Calculated properties

* monoclinic Ga₈Te₅S₃ (Pm): r2SCAN+D3(BJ) heat of formation -0.53 eV/atom
* orthorhombic CuAgZnBr₄ (P222): HSE heat of formation -0.79 eV/atom
* Cd4ZnSe2Te3 (Imm2): GGA-PBEsol heat of formation -0.45 eV/atom
* monoclinic CdHg₄SeSTe₃ (Pm): PET-MAD-S 1.6 (machine-learned potential) heat of formation -0.27 eV/atom
* wolframite-type GaTaO₄: DFT-LDA (remark: doubtful: it includes the strain energy of another functional's geometry) heat of formation -2.83 eV/atom
* Pd8Sn (I4/mmm): optPBE-vdW heat of formation -0.23 eV/atom
* monoclinic Zr₂Mo₃Si₄ (P2₁/c): MACE-MPA-0 (machine-learned potential) heat of formation -0.73 eV/atom
* orthorhombic CdHg₆SeTe₆ (Imm2): GGA-PBEsol heat of formation -0.19 eV/atom
* monoclinic TiRe₂S₃Se₃ (Cm): DFT-LDA heat of formation -0.81 eV/atom
* monoclinic Hf₄ZrTi₃O₄ (Cm): GGA-PBEsol heat of formation -1.84 eV/atom
* tetragonal CdHgS₂ (P4̄m2): GGA-PBEsol heat of formation -0.42 eV/atom
* SnPt2Se6 (P-31m): r2SCAN+D3(BJ) heat of formation -0.46 eV/atom
* cubic Mn₂FeGa (Fm3̄m): rVV10 (remark: doubtful: it includes the strain energy of another functional's geometry) heat of formation 0.01 eV/atom
* tetragonal Hf₅MoSi₄ (P4/m): DFT-LDA (remark: doubtful: it includes the strain energy of another functional's geometry) heat of formation -0.83 eV/atom
* monoclinic CaSn₂Ge₂O₉ (C2): LAK (remark: doubtful: it includes the strain energy of another functional's geometry) heat of formation -2.02 eV/atom
* monoclinic Ba₆IrO₂ (C2/m): SOGGA (remark: doubtful: it includes the strain energy of another functional's geometry) heat of formation -1.12 eV/atom
* monoclinic TaAu₅ (C2/m): r²SCAN heat of formation 0.01 eV/atom
* Pd3RhNi4As2P2 (I4mm): r²SCAN heat of formation -0.43 eV/atom
* rhombohedral Cd₃Hg₂SeTe₄ (R3m): PBEsol+D3(BJ) (remark: doubtful: it includes the strain energy of another functional's geometry) heat of formation -0.16 eV/atom
* tetragonal TaWCr₂ (P4/mmm): MS-PBEl heat of formation 0.02 eV/atom
* Mn2Fe9Co (P-6m2): GGA-PBEsol (remark: not the ground state) heat of formation -0.03 eV/atom
* Pt6Ga8Si (R-3): HSE (remark: doubtful: it includes the strain energy of another functional's geometry) heat of formation -0.73 eV/atom
* orthorhombic Nb₄Co₃Rh (Fmm2): SevenNet-l3i5 (machine-learned potential) heat of formation -0.15 eV/atom
* triclinic Rb₂Pt₄Se₃S₃ (P1): DFT-LDA (remark: doubtful: it includes the strain energy of another functional's geometry) heat of formation -0.70 eV/atom